Formula  Space group  Case  Theory  Work function [eV]
intermetallic LaMgAl  Imma  (110) slab  DFT-r2SCAN  3.11
tungsten nickel boride (WNiB)  Cmcm  (111) slab, no spin  DFT-r2SCAN  4.93
intermetallic Y3Zn  Pm-3m  (221) slab  DFT-r2SCAN  3.03
L12 VIr3  -  (111) slab  DFT-r2SCAN  5.41